hydroxylated rutile SnO2(110), with 4.7 terminal OH and 4.7 bridging OH per nm², etch step *Sn + *OH + HBr(g) → *Sn-Br + H2O(g) (HBr turning OH into H2O), lateral cell size: 1.29 nm² by r2SCAN+rVV10 (remark: sensitive to the slab's thickness; the saddle covers only a later part of the step) → Sn-Br distance at the transition state (a bond that the reaction forms) 3.20 Å, O-H distance at the transition state (a bond that the reaction forms) 0.99 Å, bromine–hydrogen separation in the transition state for the bond that breaks 2.05 Å, oxygen–tin separation in the transition state for the bond that breaks 2.71 Å